Task: estimate the PET-MAD-S 1.6 (machine-learned potential) result for Na2CdSnCl6 (R3).
Answer: softest optical mode frequency at q = 0 (negative if unstable) 68.14 cm-1

Q: What does DFT (r2SCAN) give for Au$_{2}$In$_{2}$Sb (P$\bar{3}$m1, trigonal) (-4.5% uniaxial strain along [11-20], other dimensions held)?
A: The softest optical mode frequency at q = 0 (negative if unstable) is 53.20 cm-1.

Q: What does DFT (PBEsol) give for Pb$_{3}$InO (Pm$\bar{3}$m, cubic)?
A: The softest optical mode frequency at q = 0 (negative if unstable) is 37.69 cm-1.

Q: What does DFT (PBEsol) give for Zr$_{2}$MoPt (Fm$\bar{3}$m, cubic)?
A: The softest optical mode frequency at q = 0 (negative if unstable) is 146.5 cm-1.

Q: What does DFT (r2SCAN) give for Ba$_{2}$PbF$_{6}$ (Immm, orthorhombic)?
A: The softest optical mode frequency at q = 0 (negative if unstable) is 28.80 cm-1.

Q: What does DFT (r2SCAN) give for Ag$_{3}$TaSSe$_{3}$ (R3m, rhombohedral)?
A: The softest optical mode frequency at q = 0 (negative if unstable) is 35.86 cm-1, the direction-averaged optical dielectric constant is 4.854, the isotropically averaged refractive index n(λ → ∞) is 2.203 and the birefringence (n$_{e}$ − n$_{o}$) is 0.026.

Task: estimate the hybrid DFT (HSE06) result for YCo3B2 (P6/mmm).
Answer: softest optical mode frequency at q = 0 (negative if unstable) 173.2 cm-1

Q: What does hybrid DFT (HSE06) give for BaAu2Sn2 (I4/mmm)?
A: The softest optical mode frequency at q = 0 (negative if unstable) is 46.17 cm-1.

Task: estimate the hybrid DFT (HSE06) result for CsK$_{2}$F$_{3}$ (P$\bar{3}$m1, trigonal).
Answer: softest optical mode frequency at q = 0 (negative if unstable) 57.46 cm-1

Task: estimate the hybrid DFT (HSE06) result for Ba$_{3}$SrZn$_{2}$Bi$_{2}$Sb$_{2}$ (Pm, monoclinic).
Answer: softest optical mode frequency at q = 0 (negative if unstable) 33.32 cm-1

Q: What does SevenNet-0 (machine-learned potential) give for Zr$_{3}$Ti$_{3}$SiAs$_{2}$ (P$\bar{6}$2m, hexagonal)?
A: The softest optical mode frequency at q = 0 (negative if unstable) is 106.5 cm-1.

Task: estimate the hybrid DFT (HSE06) result for Ca$_{3}$Sc$_{2}$O$_{6}$ (I4/mmm, tetragonal).
Answer: softest optical mode frequency at q = 0 (negative if unstable) -106.4 cm-1